{"formula": "Sc2SrS4", "sg": "I422, No. 97", "xc": "r²SCAN", "static dielectric constant": 12.7}
{"formula": "HfSrN2", "sg": "P4/nmm, No. 129", "xc": "PBEsol", "static dielectric constant": 27.2}
{"formula": "ordered Al0.5Ga0.5NbO4", "sg": "Cm, No. 8", "xc": "PBEsol", "static dielectric constant": 14.3}
{"formula": "La2SeSHF", "sg": "P3m1, No. 156", "case": "1/1 superlattice", "xc": "r²SCAN", "static dielectric constant": 16.7}
{"formula": "OsCs2O2F4", "sg": "C2/m, No. 12", "xc": "PBEsol", "remark": "doubtful", "static dielectric constant": 8.6}
{"formula": "SrGeBr6", "sg": "Fm-3m, No. 225", "xc": "r²SCAN", "remark": "doubtful", "static dielectric constant": 11.7}
{"formula": "Cs4AuCuAs2", "sg": "C2/m", "case": "at 2 GPa", "xc": "r²SCAN", "remark": "doubtful", "static dielectric constant": 11.5}
{"formula": "Cs4TeSeS4", "sg": "Cm", "xc": "PBEsol", "remark": "doubtful", "static dielectric constant": 9.3}